Computed values

| formula | symmetry | case | theory | remark | result |
|---|---|---|---|---|---|
| monoclinic HfO2(001) on amorphous SiO2 | - | O atom (bonded to 1 Si at 1.62 Å and 2 Hf at 2.12 to 2.23 Å; at the interface) in a stack | HSE06 | one small model of the interface | intrinsic-atomic-orbital (IAO) charge of O (ground state) -0.86 e |
| Si(001)–Si4O5N2 interface | - | N atom (bonded to 1 H at 1.03 Å and 3 Si at 1.80 to 1.83 Å; bonded to the added H; 1.9 Å into the amorphous Si4O5N2 from the interface) at interstitial H (charge +1; 1.7 Å into the amorphous Si4O5N2 from the interface) in a stack | HSE06 | one small model of the interface | intrinsic-atomic-orbital (IAO) charge of N (ground state) -0.96 e |
| 4H-silver | P6_3/mmc | - | RPBE | not checked against measurements | product ρλ of resistivity and mean free path (constant mean free path, along a) 8.86 ×10⁻¹⁶ Ω m²; product ρλ of resistivity and mean free path (constant mean free path, along c) 9.26 ×10⁻¹⁶ Ω m²; product ρλ of resistivity and mean free path (constant mean free path, averaged over directions) 8.99 ×10⁻¹⁶ Ω m² |
| 180° ferroelectric domain wall lying in the (10-10) plane of wurtzite Al0.796Sc0.204N | - | the zigzag inversion boundary IDB*, one random arrangement of 216 sites | r²SCAN+rVV10 | - | mean bond length of Al (inside a domain) 1.902 Å; mean bond length of Sc (inside a domain) 2.067 Å; mean bond length of Al (at the wall) 1.895 Å; mean bond length of Sc (at the wall) 2.088 Å |
| amorphous InGaZnO4 capped with amorphous Al2O3 | - | O vacancy with added N (charge +3; spin moment 2 μB; 2.7 Å into the amorphous InGaZnO4 from the interface; nearest its centre are N at 0.0 Å, O at 1.2 Å and Ga at 2.0 Å) in a stack | PBEsol on HSE06 geometries | atoms' shifts narrowly missed their lab check; one small model of the interface; includes a wider rearrangement of the stack; atoms move off their sites | initial-state O 1s binding-energy shift caused by the defect (one atom 3.4 Å from the defect's centre) 0.41 eV; initial-state O 1s binding-energy shift caused by the defect (one atom 3.5 Å from the defect's centre) 0.38 eV; initial-state O 1s binding-energy shift caused by the defect (one atom 3.6 Å from the defect's centre) 0.08 eV; initial-state In 3d binding-energy shift caused by the defect (one atom 3.7 Å from the defect's centre) 0.38 eV |
| gaseous SiBr2⁺ | - | doublet, cation of: dibromosilylene | ωB97X-D3(BJ) | - | Hirshfeld charge on the Si atom 0.59 e; Hirshfeld charge on each Br atom 0.21 e; Hirshfeld spin population on the Si atom 0.63; Hirshfeld spin population on each Br atom 0.19 |
| Ru (ruthenium) | Fm-3m | 1/6[11-2](111) slip, beside an intrinsic fault, as in twinning | RPBE on r²SCAN geometries | not checked against measurements | unstable stacking fault energy (relaxed only along the normal, relative to the perfect crystal) 182 mJ/m²; fault energy after the whole slip (relaxed only along the normal, relative to the perfect crystal) -375 mJ/m² |
| gaseous MoCl5⁻ | - | triplet, anion of: molybdenum pentachloride | ωB97M-V//ωB97X-D3(BJ) | the singlet is spin-contaminated, so the true gap is probably about twice this | electronic energy of the singlet relative to the triplet 0.36 eV |
| one H2 molecule on free-standing monolayer 1H-WSe2 with one Se vacancy in the upper face | - | in its physisorption well on the upper side | r²SCAN+rVV10 | the molecule can also react with the sheet | H-H bond length in the molecule 0.745 Å; largest displacement of an atom of the sheet 0.00 Å; net spin moment 0.00 μB |
| unsaturated bond on a Si atom bonded to three O atoms, close to the interface of SiO2 on Si0.75Ge0.25(110) strained to match Si | - | 4.3 Å into the amorphous SiO2 from interface 2 | r2SCAN | one site in one model; a lower electronic state wasn't relaxed; the same calculation in HSE06 missed its lab check | effective correlation energy U (charge 0) 1.06 eV |
| gas-phase dissociative electron attachment e⁻ + SnH3(OSiMe3) → SnH3 + OSiMe3⁻ | - | - | ωB97M-V//ωB97X-D3(BJ) | not checked against measurements | thermochemical threshold energy at 0 K 1.13 eV |
| amorphous Al2O3 slab terminated by 7.2 F per nm² | - | reaction MoO2Cl2 → MoO2Cl* + Cl* at a full inhibitor layer of aniline (bound by aniline → aniline*; 0.9 per nm²), 1.11 nm² cell, gas at 10 Pa | transition-state theory on rev-vdW-DF2//r²SCAN+rVV10 | not checked against measurements; from a constrained structure, not a true saddle; in the adsorbed product the ligand only bridges to the surface; one patch of a glass that a learned potential made; the constraint may raise the top; the slab has a lower form; with estimated vibrations | log10 of the reverse rate constant in s⁻¹ (400 °C) 11.2 |
| wurtzite AlN with Mg on 16.7% of the cation sites and Hf on 16.7% of the cation sites | - | (0001) film at +1% biaxial strain, one quasi-random Al32Mg8Hf8N48 cell | r²SCAN+rVV10 | - | effective coordination number of N 3.8; mean bond length of N 1.948 Å |
| α-In2Se3-type monolayer of Ga2Se3 in its polar form | - | the polar form is taken with its fourfold metal below and sixfold above, in an applied vertical field D/ε0, positive upward, atoms held fixed, steps are vacuum above minus below, without the applied field's own drop | HSE06 on r²SCAN+rVV10 geometries | not checked against measurements | electrostatic potential step at -2 V/nm -2934.1 mV; electrostatic potential step at 0 V/nm -1329.4 mV; electrostatic potential step at 2 V/nm 277.0 mV |
| In-Zn-O in the amorphous phase (In:Zn at. ratio 1:3) | - | O atom (bonded to 1 In and 3 Zn; 3.28 Å from the defect) at interstitial H (charge +1; as a hydroxyl; nearest metals Zn at 2.4 Å, Zn at 2.4 Å, Zn at 2.5 Å, Zn at 2.9 Å and Zn at 2.9 Å) | r2SCAN | not checked against measurements; a learned potential made the glass; without the cell's charged background, about 0.2 eV higher per unit of positive charge; with the core hole its sign may differ | initial-state O 1s binding-energy shift (relative to its element's mean in the defect-free film) 0.47 eV; initial-state O 1s binding-energy shift (relative to the same atom without the defect) 0.05 eV |
| the gas-phase dissociative ionization e⁻ + RhBr(CO)2 → RhBr(CO) + CO⁺ + 2 e⁻ | - | - | PBE0-D3(BJ)//ωB97X-D3(BJ) | not checked against measurements | thermochemical threshold energy at 0 K 15.93 eV |
| amorphous-phase MgAl2O4 | - | reaction Al-O + H2O → Al-OH + H-O of one molecule with one Al-O bond, at one 1.75 Å bond picked for a low product, with the attacked Al bonded to 4 O, and the leaving O to 2 Al and 1 Mg at angles of 96° and 132° to the bond | r²SCAN on r²SCAN+rVV10 geometries | the same calculation in r2SCAN+rVV10 missed its lab check on reaction energies; a learned potential made the glass; other bonds change too; the search is unsure in glasses with a metal; the molecule falls apart with no barrier; the attacked bond doesn't fully break; includes a lasting rearrangement of the glass | reaction energy (from the free gas and the empty glass, negative if favourable) -1.02 eV |
| V_O+2H complex in a-InGaO (In:Ga = 1:2) | - | mean over sites | DD-PBE0 | a learned potential made the glass; not checked against measurements | reaction energy per H of filling the vacancy from H2 gas (negative if favourable) (charge 0 when empty and 0 when filled, Fermi level at the conduction band minimum) 0.10 eV; reaction energy per H of filling the vacancy from H2 gas (negative if favourable) (charge +2 when empty and 0 when filled, Fermi level at the conduction band minimum) -0.39 eV |
| In-Ga-O in the amorphous phase (In:Ga at. ratio 3:1) | - | O atom (bonded to 4 In; 2.14 Å from the defect) at interstitial H (charge -1; as H on metal; nearest metals Ga at 1.5 Å, In at 2.3 Å, In at 2.5 Å, In at 3.3 Å and Ga at 3.4 Å) | HSE06 on r²SCAN geometries | such values missed their lab check; a learned potential made the glass; usually not the lowest form at this charge; includes a lasting rearrangement of the glass | quadrupole coupling C_Q of ¹⁷O -2.67 MHz |
| amorphous indium gallium zinc oxide with an atomic ratio of In:Ga:Zn = 10:1:1 | - | O atom (bonded to 4 In; 2.97 Å from the defect) at an O vacancy holding one H (charge -1; as H on metal; the missing O was bonded to 2 In and 1 Ga; nearest metals Ga at 2.0 Å, In at 2.7 Å, In at 3.0 Å, In at 3.1 Å and In at 3.4 Å) | r2SCAN | such values missed their lab check; a learned potential made the glass; it may ionize in a larger cell; metals trap two of the electrons, and in HSE06 such forms are almost never as stable as charge +1; includes a lasting rearrangement of the glass | quadrupole coupling C_Q of ¹⁷O -2.89 MHz; field-gradient asymmetry η 0.57 |
| CH3NHCH2CH* on Ni/Si-terminated NiSi(111) | - | - | rev-vdW-DF2 | this method missed its lab check | formation energy (against CH4(g), NH3(g) and H2(g)) 1.38 eV |
| reaction TeO2(OH)(g) → TeO(OH)(g) + O(g) | - | - | CCSD(T)//ωB97X-D3(BJ) | not checked against measurements | bond dissociation energy at 0 K 2.54 eV |
| hydrogenated amorphous silicon nitride (SiN:H) with 20% H | - | - | r²SCAN+rVV10 | the glass is a bond-switching model | density 2.55 g/cm³ |
| H at the asymmetric 35.4° grain boundary (1 -4 1)/(-11 -4 5) (Σ27) in L12 Al3Sc | - | lowest arrangement found, 1.88 solute atoms per nm² | r2SCAN | not checked against measurements | segregation energy from its most stable site in bulk Al3Sc (negative if bound) (mean per solute atom) -0.91 eV |
| La-substituted polar orthorhombic Hf0.5Zr0.5O2 with La on 6.25% of cation sites and 1.56% of the O sites vacant to compensate it | - | (111) film at 0% biaxial strain, one quasi-random Hf15Zr15La2O63 cell | r²SCAN+rVV10 | - | volume per cation site 34.19 Å³; mean polar displacement of the anions from their fluorite sites 0.277 Å; mean in-plane stress (positive if tensile) 0.2 GPa |
| amorphous InGaZnO4 (cooled at 270 K/ps) | - | In atom (with a share of the trapped electrons; neighbours O at 2.14, 2.20, 2.23 and 2.23 Å; nearest metal Zn at 2.58 Å; 1.97 Å from the defect) at an O vacancy holding one H (charge -1; as H on metal; the missing O was bonded to 1 In, 1 Ga and 1 Zn; nearest metals Zn at 1.6 Å, In at 2.0 Å, Ga at 2.5 Å, Zn at 3.1 Å and Zn at 3.5 Å) | LAK on r²SCAN geometries | such values missed their lab check, which had only other elements; a learned potential made the glass; it may ionize in a larger cell; metals trap two of the electrons, and in HSE06 such forms are almost never as stable as charge +1; includes a lasting rearrangement of the glass | quadrupole coupling C_Q of ¹¹⁵In 363 MHz; field-gradient asymmetry η 0.64 |
| hydroxylated rutile SnO2(110), with 4.7 terminal OH and 4.7 bridging OH per nm², after adsorbing 0.8 HF per nm² | - | 1.29 nm² cell | r²SCAN+rVV10 | sensitive to the slab's thickness | mean Bader charge (added F bonded to 1 Sn) -0.77 e; mean F-Sn bond length (added F bonded to 1 Sn) 1.979 Å |
| substrate-free HfO2 film with a thickness of 8 cation layers, cut parallel to the (111) plane of the polar Pca21 crystal | - | polar axis c, with 1 × (OH⁻ added on the positive face and H⁺ added on the negative face) per 45 Å² cell | one-shot HSE06 on r²SCAN+rVV10 orbitals and geometries | not checked against measurements | surface energy (mean of both faces, relative to the crystal and free H2O at 0 K) 0.97 J/m2; energy relative to the bulk monoclinic (P21/c) phase and free H2O at 0 K 241.7 meV per cation; energy of the crystal that it was cut from relative to the bulk monoclinic (P21/c) phase 71.9 meV per cation; energy change from the bare film (per pair of charges put on the faces, taking up H2O, negative if favorable) -2.714 eV |
| gas-phase ligand exchange RhCp(CO)2 + AlH3 → RhH(CO)2 + AlH2Cp | - | - | ωB97X-D3(BJ) | - | reaction entropy at 298 K and 1 bar 44.4 J/(mol K); zero-point contribution to the reaction enthalpy 1.2 kJ/mol |
| Ge (germanium) | - | interstitial Au atom (Au_i) | r2SCAN | - | distance from the Au atom to its nearest neighbour, Ge (charge +1) 2.51 Å |
| a-InGaZnO (In:Ga:Zn = 2:1:3) with one O atom replaced by N | - | at an O site originally bonded to Ga at 1.86 Å, Zn at 1.95 Å, Ga at 1.95 Å, Fermi level at the conduction band minimum, against ½N2 and ½O2 | HISS | a learned potential made the glass; not checked against measurements, and a related check on crystals missed; a single hole may be bound too weakly; one site in one model | formation energy (charge 0) 4.68 eV |
| gas-phase dissociation 1-C6H12 → CH2CHCH2CH2CH2 + CH3 | - | parent molecule: 1-hexene | ωB97M-V//ωB97X-D3(BJ) | not checked against measurements | bond dissociation energy at 0 K 3.79 eV |